First-principles data

## K3Cd2F7 (Cmc21)
r2SCAN meta-GGA results
net magnetization: 0.00 μ_B/atom

## In4 Ti3 (No. 127)
r2SCAN meta-GGA results
theoretical energy band gap: 0.00 eV

## Li2WO4·H2O (P1)
r2SCAN meta-GGA results
elastic shear modulus: 13.7 GPa
E: 35.1 GPa

## C1 N3 Zr4 (No. 123)
r2SCAN meta-GGA results
theoretical density: 7.06 g/cm³
decomposition energy (negative if stable): 14 meV atom⁻¹
cohesive energy: 7.32 eV per atom
Fermi-level density of states: 0.30 per eV per atom

## Br3 Ge1 Na1 (No. 161)
r2SCAN+rVV10 results
ΔEf: -1.04 eV per atom

## Al1 N3 Si1 Sr1 (No. 9)
r2SCAN meta-GGA results
high-frequency dielectric constant ε∞: 4.56
frequency of the softest optical mode at the Brillouin-zone center: 121 cm-1
frequency of the highest optical mode at the Γ point (LO–TO splitting included): 1048 cm-1
average frequency of the IR-active modes: 234 cm-1

## C1 Mg7 Pt2 (No. 139)
r2SCAN meta-GGA results
photon-energy span of the hyperbolic band: 0.00 eV
chroma √(a*² + b*²): 2
lightness L*: 90
a* (+ red, − green): -2
b* value: 2
smallest eigenvalue of the plasma frequency tensor: 2.52 eV

## Ca2 P2 Se6 (No. 14)
r2SCAN meta-GGA results
ΔEf: -1.06 eV per atom